ZnCu6Ge [P-6m2] by r²SCAN → V_zz at the Zn nucleus -0.61 ×10²¹ V/m², asymmetry parameter of the electric field gradient at Zn 0.00, magnitude of C_Q(Zn) 1.79 MHz, max. NQR freq. (Zn) 0.538 MHz, V_zz at the Ge nucleus -0.77 ×10²¹ V/m², asymmetry parameter of the electric field gradient at Ge 0.00
Bi2TlMg2Rb [P4mm] by r²SCAN+rVV10 → V_zz at the Rb nucleus -0.66 ×10²¹ V/m², asymmetry parameter of the electric field gradient at Rb 0.00, magnitude of C_Q(Rb) 2.12 MHz, max. NQR freq. (Rb) 1.06 MHz, V_zz at the Mg nucleus -0.45 ×10²¹ V/m², asymmetry parameter of the electric field gradient at Mg 0.16
Bi4Ni4Zr3 [I-42m] by r²SCAN → V_zz at the Ni nucleus -3.10 ×10²¹ V/m², asymmetry parameter of the electric field gradient at Ni 0.17, magnitude of C_Q(Ni) 12.1 MHz, max. NQR freq. (Ni) 6.10 MHz
SrZr(PO4)2 [P-1] by r²SCAN → V_zz at the Sr nucleus -5.01 ×10²¹ V/m², asymmetry parameter of the electric field gradient at Sr 0.72, magnitude of C_Q(Sr) 36.9 MHz, max. NQR freq. (Sr) 5.89 MHz, V_zz at the Zr nucleus -5.99 ×10²¹ V/m², asymmetry parameter of the electric field gradient at Zr 0.40
GaCd2KO4 [I-42m] by r²SCAN → V_zz at the K nucleus 1.39 ×10²¹ V/m², asymmetry parameter of the electric field gradient at K 0.00, magnitude of C_Q(K) 2.03 MHz, max. NQR freq. (K) 1.02 MHz, V_zz at the Cd nucleus 15.7 ×10²¹ V/m², asymmetry parameter of the electric field gradient at Cd 0.00
GaAg3Mg2 [P2/m] by r²SCAN → V_zz at the Ga nucleus 1.33 ×10²¹ V/m², asymmetry parameter of the electric field gradient at Ga 0.19, magnitude of C_Q(Ga) 5.51 MHz, max. NQR freq. (Ga) 2.77 MHz
CaCu5-type Cu5Eu by r²SCAN → V_zz at the Eu nucleus 10.7 ×10²¹ V/m², asymmetry parameter of the electric field gradient at Eu 0.00, magnitude of C_Q(Eu) 234 MHz, max. NQR freq. (Eu) 70.2 MHz
CaBe13 [Fm-3c] by r²SCAN → V_zz at the Ca nucleus 0.00 ×10²¹ V/m²
Sn3Pt4MnSr2 [P-4m2] by r²SCAN → V_zz at the Sr nucleus 0.69 ×10²¹ V/m², asymmetry parameter of the electric field gradient at Sr 0.71, magnitude of C_Q(Sr) 5.10 MHz, max. NQR freq. (Sr) 0.814 MHz, V_zz at the Mn nucleus 3.58 ×10²¹ V/m², asymmetry parameter of the electric field gradient at Mn 0.00
Sr3US6 [R-3c] by r²SCAN+rVV10 → V_zz at the Sr nucleus -4.28 ×10²¹ V/m², asymmetry parameter of the electric field gradient at Sr 0.23, magnitude of C_Q(Sr) 31.6 MHz, max. NQR freq. (Sr) 5.24 MHz, V_zz at the U nucleus 0.84 ×10²¹ V/m², asymmetry parameter of the electric field gradient at U 0.00
BiAu2Pd [Pmmn] by r²SCAN → V_zz at the Pd nucleus -1.98 ×10²¹ V/m², asymmetry parameter of the electric field gradient at Pd 0.94, magnitude of C_Q(Pd) 31.7 MHz, max. NQR freq. (Pd) 8.46 MHz, V_zz at the Bi nucleus -19.8 ×10²¹ V/m², asymmetry parameter of the electric field gradient at Bi 0.98
GaLi2H5 [I4_1/amd] by r²SCAN → V_zz at the Li nucleus -0.25 ×10²¹ V/m², asymmetry parameter of the electric field gradient at Li 0.29, magnitude of C_Q(Li) 0.239 MHz, max. NQR freq. (Li) 0.121 MHz, V_zz at the Ga nucleus 0.60 ×10²¹ V/m², asymmetry parameter of the electric field gradient at Ga 0.00